Within r2SCAN+rVV10, Co2GaSbTa2 (space group Pmc21, orthorhombic) is found to have a formation energy per atom of -0.10 eV/atom.
Within DFT (r2SCAN), CoRh2 (space group P-62m) is found to have a formation energy per atom of 0.03 eV/atom.
Within r2SCAN+rVV10, Te5Tl2Zr4 (space group P3m1, trigonal) (spin-unpolarized) is found to have a formation energy per atom of -0.84 eV/atom.
Within r2SCAN+rVV10, B24CsN8O8Ti24 (space group P-6m2, hexagonal) is found to have a formation energy per atom of -1.74 eV/atom.
NiS5Sc6 (space group C2/m, monoclinic) was studied in DFT (r2SCAN), where its formation energy per atom equals -1.83 eV/atom.
C3TaW2 (space group P-62m, hexagonal) was studied in DFT (r2SCAN), where its formation energy per atom equals -0.19 eV/atom.
Al2LiRu (space group Fm-3m, cubic) was studied in DFT (r2SCAN), where its formation energy per atom equals -0.51 eV/atom.
Ca8Gd15CuO32 (space group C2/m) was studied in DFT (r2SCAN), where its formation energy per atom equals -3.34 eV/atom.
Within DFT (r2SCAN), Ga2Zr (space group Imma, orthorhombic) is found to have a formation energy per atom of -0.64 eV/atom.
Al16Gd12La4O47 (space group Pm, monoclinic) was studied in DFT (r2SCAN), where its formation energy per atom equals -3.54 eV/atom.
B2KO6V (space group Cmc21, orthorhombic) was studied in DFT (r2SCAN), where its formation energy per atom equals -2.50 eV/atom.
C6Ga3Hf9InSbZr (space group P3m1, trigonal) was studied in DFT (r2SCAN), where its formation energy per atom equals -0.85 eV/atom.
Ga2O4Pb (space group Ama2, orthorhombic) was studied in hybrid DFT (HSE06), where its formation energy per atom equals -1.71 eV/atom.
Within DFT (r2SCAN), S2Sc4Si (space group Cmcm, orthorhombic) is found to have a formation energy per atom of -1.49 eV/atom.
Within DFT (r2SCAN), Al21LaNa2NiO35 (space group P-1, triclinic) is found to have a formation energy per atom of -3.16 eV/atom.
Within r2SCAN+rVV10, O8P2W (space group C2/m, monoclinic) is found to have a formation energy per atom of -2.29 eV/atom.
D022 NbPd3 (space group I4/mmm) was studied in DFT (r2SCAN), where its formation energy per atom equals -0.44 eV/atom.
Pd21Rh3Y8 (space group Fm-3m, cubic) was studied in DFT (r2SCAN), where its formation energy per atom equals -0.81 eV/atom.
Within DFT (r2SCAN), PbHfO3 (space group R-3) is found to have a formation energy per atom of -2.72 eV/atom.
Within hybrid DFT (HSE06), ScCrO4 (space group I41/amd) is found to have a formation energy per atom of -2.44 eV/atom.
BCsO2 (space group P41212, tetragonal) was studied in r2SCAN+rVV10, where its formation energy per atom equals -2.43 eV/atom. As measured, BCsO2 (R-3c) has a formation enthalpy of -972 kJ/mol (298 K).
Within DFT (r2SCAN), Sc2Zr3Si3 (space group P63/mcm) is found to have a formation energy per atom of -0.84 eV/atom.
Al8F3Ga7H2K15NO28 (space group P1, triclinic) was studied in hybrid DFT (HSE06), where its formation energy per atom equals -2.26 eV/atom.
Within DFT (r2SCAN), Zr11Rh4B25 (space group P-3m1) is found to have a formation energy per atom of -0.91 eV/atom.
Within r2SCAN+rVV10, Cd2GeN4Sn (space group I-4, tetragonal) is found to have a formation energy per atom of -0.04 eV/atom.
AsCaPd (space group I41md, tetragonal) was studied in r2SCAN+rVV10, where its formation energy per atom equals -1.05 eV/atom.
Ga4Ge5La2Lu10Mg9O48Ta2 (space group I-4, tetragonal) was studied in HSEsol, where its formation energy per atom equals -2.93 eV/atom.
Within hybrid DFT (HSE06), CRu3Zr (space group Pm-3m, cubic) is found to have a formation energy per atom of -0.52 eV/atom.
Within DFT (r2SCAN), AuCuGa2O4 (space group P-6m2, hexagonal) is found to have a formation energy per atom of -1.42 eV/atom.
Within DFT (r2SCAN), CoGaTh (space group C2/m, monoclinic) is found to have a formation energy per atom of -0.47 eV/atom.
GaLaOSi (space group R3m, rhombohedral) was studied in r2SCAN+rVV10, where its formation energy per atom equals -1.66 eV/atom.
Ni5PtZn2 (space group I4/mmm, tetragonal) was studied in DFT (r2SCAN), where its formation energy per atom equals -0.16 eV/atom.